DFT results

Task: estimate the LAK with a full core hole on r²SCAN geometries result for an O atom (of a hydroxyl; neighbours In at 2.03 Å (which has 4 O), In at 2.17 Å (6 O); H at 0.969 Å; 0.97 Å from the defect) at interstitial H (charge +1; as a hydroxyl; nearest metals In at 2.4 Å, In at 2.4 Å, In at 3.0 Å, Ga at 3.1 Å and Ga at 3.1 Å) in In-Ga-O in the amorphous phase (In:Ga at. ratio 2:1) (spectral broadening 1 eV, measured ZnO peak used as the energy calibration standard) (remark: such values missed their lab check; a learned potential made the glass).
Answer: leading-edge position of the O K-edge XAS at σ_abs = 0.25 Mb 532.82 eV, normalized first moment of the O K-edge XAS spectrum over 528–548 eV 539.49 eV, location of the 1st of 3 maxima in the O K-edge absorption cross-section 535.1 eV, photon energy of O K-edge absorption peak 2 of 3 540.0 eV and O K-edge XANES peak position (peak 3 of 3) 546.5 eV